DFT results

We ran transition-state theory with Eckart tunneling on PW6B95-D3(BJ)//ωB97X-D3(BJ) on the ligand-exchange pathway from ReF6 + SiH2Cl2 to ReHF5 + SiHCl2F in the gas phase (remark: not checked against measurements; strong spin-orbit coupling is left out) and found that its log10 of the rate constant in cm³ molecule⁻¹ s⁻¹ (100 °C, high-pressure limit) is -24.9, its log10 of the rate constant in cm³ molecule⁻¹ s⁻¹ (200 °C, high-pressure limit) is -22.8, its log10 of the rate constant in cm³ molecule⁻¹ s⁻¹ (300 °C, high-pressure limit) is -21.3 and its log10 of the rate constant in cm³ molecule⁻¹ s⁻¹ (400 °C, high-pressure limit) is -20.3.
When the ligand-exchange pathway from HfI4 + SiH2Cl2 to HfHI3 + SiHCl2I in the gas phase is calculated with transition-state theory with Eckart tunneling on PBE0-D3(BJ)//ωB97X-D3(BJ) (remark: not checked against measurements), the log10 of the rate constant in cm³ molecule⁻¹ s⁻¹ (100 °C, high-pressure limit) is -27.6, the log10 of the rate constant in cm³ molecule⁻¹ s⁻¹ (200 °C, high-pressure limit) is -24.9, the log10 of the rate constant in cm³ molecule⁻¹ s⁻¹ (300 °C, high-pressure limit) is -23.2 and the log10 of the rate constant in cm³ molecule⁻¹ s⁻¹ (400 °C, high-pressure limit) is -21.9.
We ran transition-state theory with Eckart tunneling on PBE0-D3(BJ)//ωB97X-D3(BJ) on WBr3F2 + HF → WBr2F3 + HBr (gas-phase protonolysis) (remark: the same calculation in ωB97M-V missed its lab check on rates; overstated, as the saddle lies below the reactants; strong spin-orbit coupling is left out) and found that its log10 of the rate constant in cm³ molecule⁻¹ s⁻¹ (100 °C, high-pressure limit) is -11.8, its log10 of the rate constant in cm³ molecule⁻¹ s⁻¹ (200 °C, high-pressure limit) is -12.1, its log10 of the rate constant in cm³ molecule⁻¹ s⁻¹ (300 °C, high-pressure limit) is -12.3 and its log10 of the rate constant in cm³ molecule⁻¹ s⁻¹ (400 °C, high-pressure limit) is -12.4.
We ran transition-state theory with Eckart tunneling on r2SCAN-D4//ωB97X-D3(BJ) on the insertion reaction SiH(CH3)3 + SiF2 → CH3SiH(CH3)SiF2CH3 in the gas phase (remark: the same calculation in ωB97M-V missed its lab check on rates; may be far slower at low pressure) and found that its log10 of the rate constant in cm³ molecule⁻¹ s⁻¹ (100 °C, high-pressure limit) is -29.2, its log10 of the rate constant in cm³ molecule⁻¹ s⁻¹ (200 °C, high-pressure limit) is -26.1, its log10 of the rate constant in cm³ molecule⁻¹ s⁻¹ (300 °C, high-pressure limit) is -24.1 and its log10 of the rate constant in cm³ molecule⁻¹ s⁻¹ (400 °C, high-pressure limit) is -22.7.